Computed values

[LAK on r²SCAN geometries] low-density amorphous InGaZnO4 (5.24 g/cm³), In atom (neighbours O at 2.05, 2.07, 2.08, 2.10 and 2.30 Å; nearest metal In at 3.39 Å; 5.14 Å from the defect) at an O vacancy (charge +1; the missing O was bonded to 2 In and 1 Ga; nearest metals In at 1.9 Å, In at 2.0 Å, Ga at 2.1 Å, Ga at 2.9 Å and In at 3.5 Å) (remark: a learned potential made the glass; this form is never the stable one in HSE06): l = 0 component of the spin population in the atom's PAW augmentation sphere = 0.002 electrons, n_p↑ − n_p↓ within the atomic PAW sphere = 0.003 electrons, d-orbital spin population in the atom's PAW sphere = 0.001 electrons